We ran a fit to the RPA's screening (on r2SCAN's bands) on InGeSiAs (space group Pmn21) and found that its inverse screening length is 1.18 Å⁻¹.
We ran r2SCAN+rVV10 on monoclinic K3SmI6 (space group P2_1/c) (remark: 4f moments left out) and found that its total magnetic moment per atom is 0.0 Bohr magnetons per atom.
When orthorhombic SmNiH4 (space group Cmcm) is calculated with phonons alone in r2SCAN, at 300 K, the electron λ_mfp (300 K, r2SCAN) is 5.9 nm.
We ran DFT-r2SCAN on tetragonal AlTi7N8 (space group P4/mmm) and found that its formation energy per atom is -1.8 eV per atom.
We ran DFT-r2SCAN on orthorhombic Sc3SeS2 (space group Fddd) and found that its computed E_gap is 0.0 eV.
When monoclinic AcVO4 (space group P2_1/c) is calculated with r2SCAN+U, the total magnetic moment per atom is 0.0 Bohr magnetons per atom.
When BeHfO3 (space group R-3c) is calculated with r2SCAN, Reuss's bound at 300 K, the r2SCAN Reuss-averaged bulk modulus at 300 K is 211.6 GPa.
When orthorhombic Rb4Pt3S5 (space group Fmmm) (temperature: 600) is calculated with DFT-r2SCAN, the c-axis lattice thermal conductivity at 600 K from the Boltzmann transport equation with r2SCAN is 0.33 W/(m·K).
We ran DFT-r2SCAN on the tetragonal Mo2MnB2 (301) surface (space group P4/mbm) and found that its workfunction is 4.4 eV.
We ran r2SCAN+rVV10 on tetragonal Hf2Nb5Te2 (space group I4/mmm) and found that its formation energy per atom is -0.3 eV per atom.
When rhombohedral LuBi3O6 (space group R3) is calculated with HSEsol, the total magnetic moment per atom is 0.0 Bohr magnetons per atom.
When orthorhombic Ge15Si3Se28S8 (space group P222) (gap: own, wavelength: 589, thickness: 500) is calculated with r2SCAN with independent particles and HSEsol's gap, where absorption reaches 1 per μm (remark: by direct transitions alone, 0.20 eV above the indirect gap), the E(α = 1 μm⁻¹) is 2.13 eV.
When TaReB (space group Pmma) is calculated with DFT-r2SCAN, the total magnetic moment per atom is 0.0 Bohr magnetons per atom.
When orthorhombic CrMoSe2S2 (space group Pmc2_1) is calculated with r2SCAN+rVV10, the highest magnetic moment on any atom is 1.71 μB, the μ_0M_s is 0.00 T and the energy change from FM to the most stable non-FM ordering is -177 meV per magnetic atom.
When hexagonal ScTiB4 (space group P6/mmm) is calculated with phonons alone in PBEsol, at 300 K, the electronic mean free path ℓ at T = 300 K is 18.4 nm.
We ran DFT-r2SCAN on cubic TiPdPb (space group F-43m) and found that its D_calc is 9.75 g/cm³, its E_compound − E_competing phases is -11 meV/atom and its E_coh is 4.25 eV per atom.
When Sc4Se3S2 (space group C2/m) is calculated with r2SCAN+rVV10, from the Fermi surface, the average Drude plasma frequency is 3.61 eV.
When hexagonal ordered Ta0.25Nb0.75N (space group P-6m2) is calculated with DFT-r2SCAN, the total magnetic moment per atom is 0.0 Bohr magnetons per atom.
When cubic Sr6Mg23Bi (space group Fm-3m) is calculated with a learned potential, quasi-harmonic to first order, on a structure that the potential relaxed and DFT didn't, the average linear thermal expansion coefficient at 300 K (machine-learning potential) is 21.1 10⁻⁶/K, the Grüneisen parameter γ at 300 K (MLIP) is 1.29, the (∂P/∂T)_V at 300 K from a machine-learned interatomic potential is 1.82 MPa/K, the lattice thermal expansion coefficient (1/a)(da/dT) at 300 K with an ML potential is 21.1 10⁻⁶/K, the α_b (300 K, MLIP) is 21.1 10⁻⁶/K and the thermal expansion coefficient along the c axis at 300 K from a machine-learned potential is 21.1 10⁻⁶/K.
When tetragonal NiSc4N4H (space group I4/mmm) is calculated with Meep, on r2SCAN, the wire-grid polarizer extinction ratio at 193 nm is 34.9 dB and the TM transmittance of the wire-grid polarizer at 193 nm is 25 %.
We ran DFT-r2SCAN on the monoclinic Ba2Te7O16 (110) surface (space group C2) (remark: perhaps lowered by a distortion) and found that its surface energy γ is 0.4 J/m2.
We ran r2SCAN+rVV10 on the orthorhombic ordered CdSb0.5As0.5 (001) surface (space group Pca2_1) and found that its surface energy γ is 0.6 J/m2.
When trigonal Al8Ti3N12 (space group P31m) is calculated with DFT-PBEsol, the D_calc is 3.57 g/cm³ and the E_compound − E_competing phases is 155 meV/atom.
When h-YFeO3 (space group P6_3cm) is calculated with HSE06, on the structure from r2SCAN+U, of the electrons alone, at long wavelengths, the linear birefringence is 0.069 and the real part of the refractive index is 2.109. In experiments on YFeO3 (Pnma), the size of the birefringence is 0.034 (single crystal, n_a - n_b, light along c, wavelengths 1100-1800 nm; later compensator data somewhat smaller, polarization rotation spectrum).
When orthorhombic ordered Sn0.5Ge0.5O2 (space group Cmmm) (temperature: 300, grain: 20) is calculated with Boltzmann equation in PET-MAD, on a structure that the potential relaxed and DFT didn't, the orientationally averaged κ_ph at T = 300 K from the BTE with MLIP force constants is 31.99 W/(m·K), the lattice thermal conductivity along the most conductive direction at 300 K from the Boltzmann transport equation with a machine-learned potential is 37.06 W/(m·K), the lattice thermal conductivity along the least conductive direction at 300 K (BTE, machine-learned potential) is 23.34 W/(m·K), the ratio of maximum to minimum directional lattice thermal conductivity at 300 K from the Boltzmann transport equation with a machine learning interatomic potential is 1.59, the isotopically pure mean κ_L at 300 K (MLIP, BTE) is 33.33 W/(m·K) and the avg. phonon linewidth/frequency (300 K, BTE, ML potential) is 1.07 %.
When rhombohedral La3Th4N7 (space group R3) is calculated with DFT-r2SCAN, the formation energy per atom is -1.7 eV per atom.
When the (110) surface of LuAu2ScS4 (space group Pmc21) is calculated with DFT-r2SCAN, the surface energy γ is 0.5 J/m2.
When TiP2O7 (space group Pc) (gap: HSE06, wavelength: 589, thickness: 500) is calculated with r2SCAN+rVV10 with independent particles and HSE06's gap, where absorption reaches 1 per μm, the E(α = 1 μm⁻¹) is 5.60 eV.
When orthorhombic VOF (space group Pnma) (temperature: 300) is calculated with Boltzmann equation in the hybrid HSE06, the mean relative phonon linewidth at 300 K (HSE06) is 1.1 % and the ratio of coherences' conductivity κ_C to total lattice thermal conductivity at 300 K (Boltzmann equation, HSE06) is 2.92 %.
We ran DFT-r2SCAN on orthorhombic LuYGaSbO7 (space group Imma) and found that its D_calc is 7.23 g/cm³, its E_compound − E_competing phases is 10 meV/atom and its E_coh is 5.87 eV per atom.
When rhombohedral CaTa2N4 (space group R-3m) is calculated with DFT-HSE06, the highest zone-centre vibrational wavenumber from HSE06, excluding the LO shift is 1051 cm-1, the IR intensity of the strongest mode (HSE06) is 4426 km/mol per formula unit, the volume-normalized sum of all IR mode intensities calculated with HSE06 is 92.91 km/mol per Å³, the fraction of the total IR intensity in the strongest line (HSE06) is 49 % and the frequency ω of the mode with the highest IR intensity at the HSE06 level is 555 cm-1.
We ran DFT-r2SCAN on BaIr2BeB (space group I4mm) and found that its D_calc is 9.62 g/cm³, its E_compound − E_competing phases is -4 meV/atom, its E_coh is 5.81 eV per atom and its DOS(E_F) is 0.25 per eV per atom.